C (Fd-3m), Ge-vacancy complex, net spin 1 μB at charge -1 and 0 μB at charge -2 by DD-r2SCAN (remark: such values missed their lab check) -> relaxation energy (charge -1, from the geometry of charge -2) 0.06 eV, Huang Rhys factor (charge -1, from the geometry of charge -2) 0.57, effective phonon energy (charge -1, along the -1/-2 configuration coordinate) 100 meV, relaxation energy (charge -2, from the geometry of charge -1) 0.06 eV, Huang Rhys factor (charge -2, from the geometry of charge -1) 0.58, effective phonon energy (charge -2, along the -1/-2 configuration coordinate) 102 meV
hydroxylated wurtzite ZnO(0001) surface with 5.6 OH per nm² in bridge sites, surface O atom (bonded to Zn, and to Mo of the adsorbate; 0.6 Å above the adsorbate-free surface's top heavy atom) beside the adsorbed product of the step O-H* + MoO2Cl2 → O-MoO2Cl* + HCl, coverage 0.92 per nm² by PBEsol ΔSCF on r2SCAN+rVV10 geometries (remark: its lab check passed, but had no case like this; the slab has an unscreened polarization field; the slab's own field lowers the top's lines by roughly 0.2 eV against the substrate's; the product may have lower forms) -> core-level O 1s binding energy (from the vacuum level of the adsorbate-free surface, calibrated to one measured line) 533.74 eV, core-level O 1s binding-energy shift (relative to the substrate's own line) 0.22 eV